- Cu₂SiS₃(1 0 0) surface [#36], 16.2-Å-thick slab: PBEsol valence band maximum below the vacuum level 5.1 eV
- K2NiF4-type Sr₂TiO₄(1 0 0) surface, 5.8-Å-thick slab: r²SCAN valence band maximum below the vacuum level 4.0 eV